Within r²SCAN+rVV10 with independent particles and HSE06's gap, where absorption reaches 1 per μm, Al2InP3 [Imm2] (gap: HSE06, wavelength: 589, thickness: 500) (remark: by direct transitions alone, 1.01 eV above the indirect gap) is found to have a photon energy at which absorption reaches 1 per μm of 3.21 eV.
Within DFT (PBEsol), RbLi6Te [P4/mmm] is found to have a net moment of 0.00 μB per atom.
Within DFT (r2SCAN), Co2LiNb [I4/mmm] is found to have an energy of formation of 0.06 eV per atom.
IF3 [Cmcm] was studied in r²SCAN+rVV10, where its energy of formation equals -1.45 eV per atom.
trirutile MgO6Sb2 was studied in r²SCAN+rVV10, where its static permittivity equals 9.9.
NbO4Rh [I4_1md] (temperature: 300, grain: 20) was studied in Boltzmann equation in PET-MAD, on a structure that the potential relaxed and DFT didn't, where its mean lattice thermal conductivity at 300 K by the Boltzmann equation in a learned potential equals 9.14 W/(m K), its lattice thermal conductivity in its best direction at 300 K by the Boltzmann equation in a learned potential equals 10.05 W/(m K), its lattice thermal conductivity in its worst direction at 300 K by the Boltzmann equation in a learned potential equals 8.69 W/(m K), its ratio of the best direction's lattice thermal conductivity to the worst's at 300 K by the Boltzmann equation in a learned potential equals 1.16, its mean lattice thermal conductivity with one isotope of each element at 300 K by the Boltzmann equation in a learned potential equals 9.15 W/(m K) and its mean width of the phonons, as a share of their frequency, at 300 K by the Boltzmann equation in a learned potential equals 1.9 %.
Within DFT (PBEsol), B2 Mg0.5Hg0.5 is found to have a logarithmic mean energy of the phonons that couple of 7.3 meV, a London penetration depth without defects of 25 nm, a coherence length without defects of 1920 nm and a product of λ and the phonons' mean square energy of 75 meV².
Within a calculation of effective masses (r²SCAN on HSE06's structure, without spin-orbit coupling), Lu2S4Zn [Fd-3m] is found to have a hole mass in the lightest direction of 0.89 mₑ, a hole mass in the heaviest direction of 0.89 mₑ, a holes' distance to the next band at their edge of 0.00 eV, an electrons' least distance to the next band, among the states near their edge of 1.41 eV, a holes' least distance to the next band, among the states near their edge of 0.00 eV and a mean mass of the heavier carrier in r2SCAN of 0.89 mₑ.
AsCrTe [Pmn2_1] was studied in r²SCAN+rVV10, where its density equals 6.41 g/cm³, its cohesive energy equals 3.43 eV/atom and its states at Fermi level equals 0.039 per eV per atom.
Within DFT (r2SCAN), B2Ir2Sr [Fddd] is found to have an energy of formation of -0.73 eV per atom.
AlAs2Li3 [Ibam] was studied in r²SCAN+rVV10, where its net moment equals 0.00 μB per atom.
Within DFT (r2SCAN), Nb6O26Si4Sr3 [Pmn2_1] is found to have a theoretical least direct gap of 3.35 eV.
ScCdAsSe [P3m1] was studied in DFT (r2SCAN), where its energy of formation equals -1.11 eV per atom.
SrThBr6 [Pmma] was studied in r²SCAN+rVV10 (remark: without LO-TO splitting), where its top optical phonon equals 179 cm⁻¹.
LiAuS [Cmcm] was studied in DFT (r2SCAN) (remark: without LO-TO splitting), where its top optical phonon equals 390 cm⁻¹.
GaTeCl [Pnnm] (gap: own, wavelength: 589, thickness: 500) was studied in r²SCAN+rVV10 with independent particles and r²SCAN+rVV10's gap, where absorption reaches 1 per μm (remark: by direct transitions alone, 0.19 eV above the indirect gap), where its photon energy at which absorption reaches 1 per μm equals 2.72 eV.
Within DFT (r2SCAN), CdMgO6Sn2 [Amm2] is found to have a mean electron mass of 0.23 electron masses.
Within r²SCAN+rVV10, Br5Ge2Li [C2/c] is found to have a net moment of 0.00 μB per atom.
Within r²SCAN+rVV10, Li2GeTe2 [P-3m1] (remark: without LO-TO splitting) is found to have a top optical phonon of 357 cm⁻¹.
La4PSe3 [I4/mmm] was studied in r²SCAN+rVV10, where its energy of formation equals -2.20 eV per atom.
Within DFT (r2SCAN), F4La2S2Sr [I4/mmm] is found to have an energy of formation of -3.72 eV per atom.
Within DFT (r2SCAN), F6KO5Ta3 [P-62m] is found to have a net moment of 0.00 μB per atom.
Within DFT (r2SCAN), Ti5Si3N [P63/mcm] is found to have an energy of formation of -1.10 eV per atom.
Ge2NbZr2 [P4/mbm] was studied in DFT (r2SCAN), where its net moment equals 0.00 μB per atom.
Al3C3Y [P6_3/mmc] was studied in DD-r²SCANH with spin-orbit coupling, where its theoretical band gap equals 0.68 eV.
Na5Br2Cl3 [R-3m] was studied in DD-RSH-CAM with spin-orbit coupling, where its theoretical excess of the least direct gap over the band gap by DD-RSH-CAM equals 0.00 eV.
HfO2Se2Zr [R3] (gap: G0W0, wavelength: 589, thickness: 500) was studied in r²SCAN with independent particles and G0W0's gap, where absorption reaches 1 per μm (remark: by direct transitions alone, 0.46 eV above the indirect gap), where its photon energy at which absorption reaches 1 per μm equals 3.85 eV.
Within r²SCAN, of the electrons alone, at long wavelengths, Bi2KO6V [R3] is found to have a refractive index of 2.472 and a birefringence of 0.535.
Within r²SCAN+rVV10, Bi2Ra2Tl [Immm] is found to have a density of 8.64 g/cm³, an energy above competing phases of 56 meV/atom, a cohesive energy of 2.91 eV/atom and a states at Fermi level of 0.18 per eV per atom.
CaLi2Na2P2 [R-3m] was studied in r²SCAN+rVV10, where its net moment equals 0.00 μB per atom.
Within DFT (r2SCAN), H5KNaRh [Pmmm] is found to have a density of 2.67 g/cm³, an energy above competing phases of 42 meV/atom and a cohesive energy of 2.72 eV/atom.
Within DFT (r2SCAN), scheelite-type AsLaO4 is found to have an electronic permittivity of 3.73, a lowest optical vibration at Γ of 112 cm⁻¹ and a highest vibration at Γ, with the longitudinal shift of 882 cm⁻¹.